DFT results

Yttrium at the hafnium position adjacent to aluminum at the silicon position (YHf–AlSi) in hafnon (hafnium silicate) (charge -1, spin 1/2, about Cs symmetry, nucleus: Y with 8 O at 2.17 to 2.40 Å, part of the defect, 2.28 Å from the atom with the most spin) was studied in HSE06 (remark: the isotropic part lacks core polarization), where its isotropic part of the ⁸⁹Y hyperfine tensor equals 4.60 MHz and its anisotropic ⁸⁹Y hyperfine parameter b (A∥ = a + 2b) equals 0.23 MHz.
Within HSE06, yttrium at the zirconium position adjacent to yttrium at the zirconium position (YZr–YZr) in ordered Hf$_{0.5}$Zr$_{0.5}$O$_{2}$ in Pc (polar orthorhombic phase, Hf and Zr in alternate (001) planes, charge -1, spin 1/2, about C1 symmetry, nucleus: Y with 7 O at 2.16 to 2.35 Å, part of the defect, 4.43 Å from the atom with the most spin) (remark: this charge is never the stable one; the isotropic part lacks core polarization) is found to have an isotropic part of the ⁸⁹Y hyperfine tensor of -0.44 MHz and an anisotropic ⁸⁹Y hyperfine parameter b (A∥ = a + 2b) of -0.14 MHz.
Within PBEsol on HSE06 geometries, nickel at the yttrium position (NiY) in bixbyite yttrium oxide (charge 0, spin 1/2, on the Y site with 6 O at a mean 2.28 Å, about Ci symmetry, nucleus: Y with 6 O at 2.24 to 2.33 Å, 3.96 Å from the atom with the most spin, mean of 2 alike) (remark: hardly checked against measurements for such a metal; the isotropic part lacks core polarization) is found to have an isotropic part of the ⁸⁹Y hyperfine tensor of -0.02 MHz and an anisotropic ⁸⁹Y hyperfine parameter b (A∥ = a + 2b) of 0.03 MHz.
Within DD-PBE0 on HSE06 geometries, yttrium at the zirconium position adjacent to carbon at the oxygen position (YZr–CO) in monoclinic zirconia in P2$_{1}$/c (charge +2, spin 1/2, on the O site with 3 Zr at a mean 2.09 Å, about C1 symmetry, nucleus: Y with 6 O at 2.15 to 2.30 Å and 1 C at 2.67 Å, part of the defect, 2.67 Å from the atom with the most spin) (remark: the isotropic part lacks core polarization) is found to have an isotropic part of the ⁸⁹Y hyperfine tensor of 1.77 MHz and an anisotropic ⁸⁹Y hyperfine parameter b (A∥ = a + 2b) of -0.23 MHz.
Yttrium at the aluminum position adjacent to lanthanum at the aluminum position (YAl–LaAl) in α-alumina in R-3c (charge +2, spin 1, about C1 symmetry, nucleus: Y with 9 O at 2.03 to 2.83 Å, part of the defect, 6.12 Å from the atom with the most spin) was studied in PBEsol on HSE06 geometries (remark: the isotropic part lacks core polarization), where its isotropic part of the ⁸⁹Y hyperfine tensor equals 0.66 MHz and its anisotropic ⁸⁹Y hyperfine parameter b (A∥ = a + 2b) equals -0.30 MHz.
Within r²SCAN on HSE06 geometries, zirconium at the aluminum position adjacent to yttrium at the aluminum position (ZrAl–YAl) in w-aluminum nitride (charge 0, spin 1/2, about Cs symmetry, nucleus: Y with 5 N at 2.16 to 2.93 Å, part of the defect, 3.15 Å from the atom with the most spin) (remark: hardly checked against measurements for such a metal; the isotropic part lacks core polarization) is found to have an isotropic part of the ⁸⁹Y hyperfine tensor of 3.61 MHz and an anisotropic ⁸⁹Y hyperfine parameter b (A∥ = a + 2b) of -2.48 MHz.
Within r²SCAN on HSE06 geometries, yttrium at the lanthanum position (YLa) in hexagonal lanthanum oxide (charge +1, spin 1/2, about C1 symmetry, nucleus: Y with 7 O at 2.19 to 2.92 Å, part of the defect, 2.92 Å from the atom with the most spin) (remark: the isotropic part lacks core polarization) is found to have an isotropic part of the ⁸⁹Y hyperfine tensor of 5.42 MHz and an anisotropic ⁸⁹Y hyperfine parameter b (A∥ = a + 2b) of -0.45 MHz.